According to PBEsol, PdPtZn2O4 [R-3m] (2 + 2 superlattice) has an E_f of -0.8 eV/atom.
At the SevenNet-l3i5 (machine-learned potential) level, rhombohedral Al2PBi [R-3m, #166] shows an E_f of -0.1 eV/atom.
At the SevenNet-0 (machine-learned potential) level, monoclinic MnCrAsP [Pm, #6] (m/n superlattice, m = 1, n = 1) shows an E_f of -0.4 eV/atom.
According to PBEsol, trigonal Sc3Bi2Te (scandium bismuth telluride) [P-3m1, #164] has an E_f of -0.9 eV/atom.
According to PET-OMAD-S (machine-learned potential), orthorhombic SrYLuH8 (strontium yttrium lutetium hydride) [Pmmm, #47] (m/n superlattice, m = 1, n = 1) has an E_f of -0.4 eV/atom.
According to r²SCAN, tetragonal intermetallic Pt6AgAu [P4/mmm, #123] (m/n superlattice, m = 2, n = 2) has an E_f of 0.0 eV/atom.
According to r²SCAN, IrNi4 [I4/m] (remark: doubtful: it includes the strain energy of another functional's geometry) has an E_f of 0.0 eV/atom.
According to r²SCAN+rVV10, MnPtSe2S2 [P21/m] (2 + 2 superlattice) has an E_f of -0.6 eV/atom.
At the PBEsol level, trigonal Co2Al2Ge (cobalt aluminum germanide) [P-3m1, #164] shows an E_f of -0.4 eV/atom.
At the HSE06 level, Rh2PtTi4 [R-3m] shows an E_f of -0.7 eV/atom.
At the r²SCAN-L level, hexagonal intermetallic PuSn2 [P6/mmm, #191] (remark: doubtful: it includes the strain energy of another functional's geometry) shows an E_f of -0.3 eV/atom.
According to vdW-DF, tetragonal intermetallic VZnAlGa [I-4m2, #119] (m/n superlattice, m = 3, n = 3) (remark: doubtful: it includes the strain energy of another functional's geometry) has an E_f of -0.1 eV/atom.